methylated a-SiO2 representing SiOCH, with surface densities of 2.8 nm⁻² for Si-CH3 and 1.4 nm⁻² for OH, tricarbonyl(trimethylenemethane)ruthenium adsorbed on a full inhibitor layer of tris(dimethylamino)(methyl)silane (bound by SiMe(NMe2)3 + H* → SiC5H15N2* + C2H7N; 0.7 per nm²), 1.45 nm² surface unit cell | rev-vdW-DF2//r2SCAN+rVV10 (remark: not checked against measurements; one patch of a glass that a learned potential made; the slab may have a lower form) | molecular adsorption energy (negative if bound) -0.50 eV
clean (0001) facet of Ru, tetrakis(dimethylamido)hafnium adsorbed on a full inhibitor layer of isopropanol (bound by iPrOH → C3H7O* + ½ H2; 3.8 per nm²), less one molecule per cell,, 1.57 nm² surface unit cell | rev-vdW-DF2//r2SCAN+rVV10 (remark: not checked against measurements; it binds more strongly between the inhibitors; the inhibitors move aside, over an unknown barrier) | molecular adsorption energy (negative if bound) -0.31 eV
amorphous Al2O3 with 7.2 OH per nm², Mo(CO)6 adsorbed on a full inhibitor layer of butyl(dimethylamino)dimethylsilane (bound by SiMe2(nBu)(NMe2) + H* → SiC6H15* + C2H7N; 2.7 per nm²), less one molecule per cell,, 1.11 nm² cell | optB88-vdW//r2SCAN+rVV10 (remark: not checked against measurements; one patch of a glass that a learned potential made; the reference layer relaxed to a lower form; the slab has a lower form) | molecular adsorption energy (negative if bound) -0.65 eV
amorphous Si3N4 with 4.3 NH2 and 4.3 NH per nm², bis(diethylamino)silane adsorbed, 2.33 nm² cell | optB88-vdW//r2SCAN+rVV10 (remark: not checked against measurements; one patch of a glass that a learned potential made; the slab has a lower form) | molecular adsorption energy (negative if bound) -1.12 eV
chlorinated monoclinic HfO2(-111), with 2.3 terminal Cl and 6.9 bridging Cl per nm², HfCl4 adsorbed, 1.31 nm² cell | optB88-vdW//r2SCAN+rVV10 (remark: not checked against measurements; includes the strain of a crowded layer) | molecular adsorption energy (negative if bound) -0.61 eV
clean (110) facet of W, (cyclopentadienyl)tris(dimethylamido)hafnium adsorbed on a full inhibitor layer of hexafluoroacetylacetone (enol) (bound by Hhfac → C5HO2F6* + ½ H2; 2.0 per nm²), 1.48 nm² surface unit cell | r2SCAN+rVV10 (remark: not checked against measurements) | molecular adsorption energy (negative if bound) -1.06 eV
bare Mo(110), Mo(C6H6)2 adsorbed on a full inhibitor layer of bis(dimethylamino)dimethylsilane (bound by SiMe2(NMe2)2 → SiC6H17N2* + ½ H2; 2.0 per nm²), 1.54 nm² cell | r2SCAN+rVV10 (remark: not checked against measurements; a structure isn't fully relaxed) | molecular adsorption energy (negative if bound) -0.69 eV
clean (100) surface of TiN, bis(cyclopentadienyl)ruthenium adsorbed on a full inhibitor layer of 3-hexyne (bound by hexyne → C6H9* + ½ H2; 2.8 per nm²), 1.78 nm² surface unit cell | optB88-vdW//r2SCAN+rVV10 (remark: not checked against measurements; its electronic state is in doubt) | molecular adsorption energy (negative if bound) -0.78 eV